Calculated properties

P in place of Hf at the 180° domain wall on (010) in polar orthorhombic (Pca21) Hf0.5Zr0.5O2, with the tetragonal pattern reversed and the polar layers in register, which is locally Pbca, cations ordered in planes that alternate along c, charge +1, defect at (0, 0, 0) of the non-polar parent's cell, one defect per 53 Å² of wall / r2SCAN on r2SCAN+rVV10 geometries (remark: not checked against measurements; the defect partly reverses its neighbours; uncorrected for its images' field, which can attract the wall) / binding energy between defect and domain wall, Eb > 0 for attraction -0.040 eV / magnitude of the defect energy difference between the two domains 0.001 eV
4H-carborundum, Pt_Si center, 4H polytype, charge -1, spin 3/2, on the hexagonal site of Si, about C3v symmetry, nucleus: Si with 4 C at 1.84 to 1.90 Å, 3.11 Å from the atom with the most spin, mean of 3 alike / hybrid DFT (HSE06) / local spin population from Voronoi analysis 0.022 electrons / s-orbital spin population in the atom's PAW sphere 0.001 electrons / p-projected spin magnetization within the atom's PAW sphere 0.002 electrons / integrated d spin density inside the atomic PAW sphere 0.007 electrons
N2O on Ru(0001) precovered with C10H14 (p-cymene) at 0.6 per nm², 1.59 nm² cell, cymene: p-cymene / rev-vdW-DF2 / d_min(N–Ru), adsorbate N to surface Ru 1.99 Å / d_min(O–Ru), adsorbate O to surface Ru 2.09 Å / nitrogen–nitrogen bond length in the adsorbate 1.38 Å / N–O bond length in the adsorbate 1.38 Å
loss of NiPr2 from gas-phase MgH(NiPr2)⁺ to form MgH⁺ / ωB97M-V//ωB97X-D3(BJ) (remark: not checked against measurements) / 0 K dissociation energy 2.99 eV
vanadium disilicide (P6222, hexagonal), cleavage along the (0001) plane, C40 structure, cut between atomic planes 2.11 Å apart, with V and Si outermost on both sides / DFT (r2SCAN) (remark: r2SCAN probably overstates the clean faces' magnetism) / maximum local magnetic moment at a rigid opening of 0.45 Å 0.44 Bohr magnetons / maximum local magnetic moment at a rigid opening of 0.51 Å 0.47 Bohr magnetons / maximum local magnetic moment at a rigid opening of 0.6 Å 0.51 Bohr magnetons / maximum local magnetic moment at a rigid opening of 0.8 Å 0.68 Bohr magnetons / maximum local magnetic moment at a rigid opening of 1.05 Å 1.02 Bohr magnetons / maximum local magnetic moment at a rigid opening of 1.4 Å 1.27 Bohr magnetons
Al(N(CH3)2)I* → Al(N(CH3)2)* + I* on the Al-terminated D0_23-ZrAl3(110) surface / rev-vdW-DF2 / aluminum-iodine distance in the activated complex (bond being broken) 3.52 Å / magnitude of the TS imaginary frequency with the slab atoms held fixed 43 cm-1 / net Bader charge of the adsorbate at the transition state -1.10 e / ZPE(TS) − ZPE(reactant state) -0.02 eV
HBr-covered hexagonal La2O3(0001) (11.6 HBr per nm², starting from the bare surface), removal of one surface atom as LaBr3(g), 1.20 nm² cell / RPBE//r2SCAN+rVV10 (remark: not checked against measurements; a rebuilt layer, which a real surface needn't reach; an upper bound) / removal energy at the easiest site found, with any ligands taken from the surface 3.03 eV
α-Al2O3 (R-3c), Li on Al's site, charge -1, spin 1/2, about C1 symmetry, nucleus: Al with 6 O at 1.83 to 1.97 Å, 1.87 Å from the atom with the most spin / r2SCAN on HSE06 geometries / ²⁷Al nuclear quadrupole coupling constant (NQCC) -2.09 MHz / local spin population from Voronoi analysis -0.007 electrons
F-terminated m-HfO2(-111) (18.3 F nm⁻²), reaction Hf(HCOO)3* + F* → Hf vacancy + HfF(HCOO)3(g) at a top Hf atom (originally bonded to 6 F; already out on the surface, 6.3 Å from its lattice site), in a rebuilt form of the surface, 1.31 nm² cell / r2SCAN+rVV10 (remark: not checked against measurements; includes a rearrangement of the surface; the surface has many rebuilt forms, and lower ones may exist; the surface is metastable, as it has a lower form) / desorption energy of the volatile etch product 3.83 eV
bond cleavage in SiH4* yielding SiH3* and H* on the Co/Si-terminated (100) facet of CoSi decorated with Si adatoms at 13.7 nm⁻², 1.17 nm² cell / r2SCAN+rVV10//rev-vdW-DF2 (remark: the same calculation in rev-vdW-DF2 missed its lab check on clean surfaces' barriers; the slab's lower magnetic state isn't used; it binds differently on the clean surface; the clean surface's value is doubtful) / transition-state destabilization relative to the clean surface, both energies referenced to the gas (positive = less stable) 1.53 eV
AlH(CH3)2* → Al(CH3)2* + H* on Al/Ni-terminated NiAl(110) with 2.4 acac per nm², 1.64 nm² cell, acac: acetylacetonate / harmonic transition-state theory on optB88-vdW//rev-vdW-DF2 (remark: the same calculation in rev-vdW-DF2 missed its lab check on clean surfaces' barriers) / log10 γ (reaction probability per gas-phase collision with the surface, no blocking by the layer, 300 °C) 0.0
bare Ni(111), ordered monolayer of the thiol C12H10S (R-SH → RS* + ½ H2, R = biphenyl-4-yl), 3.21 molecules per nm², 1 per cell / BEEF-vdW on rev-vdW-DF2 geometries (remark: this kind of calculation missed its lab check; such changes were mostly too negative) / overlayer-induced change in work function ΔW -1.23 eV
Si vacancy near the interface of nitrided SiO2 on Si0.75Ge0.25(110) strained to Si, 8.5 Å into the Si0.75Ge0.25 from interface 1, at a site bonded to 3 Ge + 1 Si / hybrid DFT (HSE06) (remark: one site in one model) / total spin moment in charge state +1 1 Bohr magnetons / smallest Ge-Ge interatomic distance across the vacant site (charge state +1) 3.39 Å / peak single-atom spin from Hirshfeld population analysis, on Si, in the +1 charge state 0.42 Bohr magnetons
non-crystalline In–Ga–Zn oxide with [In]:[Ga]:[Zn] = 2:1:2, O atom (bonded to 1 In and 2 Ga at 1.83 to 2.09 Å), defect-free, quenched sample 5 / DFT (r2SCAN) (remark: such values missed their lab check; a learned potential made the glass) / ¹⁷O NMR quadrupolar coupling parameter C_Q 5.43 MHz / quadrupolar asymmetry parameter ηQ 0.06
non-crystalline In–Ga–Zn oxide with [In]:[Ga]:[Zn] = 4:2:3, O atom (bonded to 2 In, 1 Ga and 1 Zn; 2.82 Å from the defect) at an O vacancy with one H 3.4 Å away (charge -1; as H on metal; the missing O was bonded to 1 In, 1 Ga and 2 Zn; the metals nearest to the vacant site are In at 1.4 Å, In at 2.1 Å, In at 2.1 Å, Zn at 3.0 Å and Ga at 3.4 Å) / DFT (r2SCAN) (remark: not checked against measurements; a learned potential made the glass; metals trap two of the electrons, and in HSE06 such forms are almost never as stable as charge +1; without the cell's charged background, about 0.2 eV higher per unit of positive charge; with the core hole its sign may differ) / initial-state O 1s core-level binding energy shift relative to the O average in the defect-free film 0.63 eV / change in the atom's initial-state O 1s binding energy on introducing the defect 0.06 eV
the reaction CH3OH* → CH3* + OH* on Mo(110) precovered with 3.6 PF3 per nm², 1.12 nm² cell / harmonic transition-state theory on r2SCAN+rVV10//rev-vdW-DF2 (remark: the same calculation in rev-vdW-DF2 missed its lab check on clean surfaces' barriers; any barrier to entering the layer is left out) / log10 γ (reaction probability per gas-phase collision with the surface, no blocking by the layer, 300 °C) -1.3